First-principles data

We ran LDA on rhombohedral Si₅CGe₄(11-20) (space group R3m) (5.6 Å thick layer) and found that its E_vac − E_F is 4.71 eV.
We ran PBEsol on trigonal YAlN₂(11-20) (space group P3m1) (5.2 Å thick layer) and found that its VBM depth below vacuum is 3.66 eV.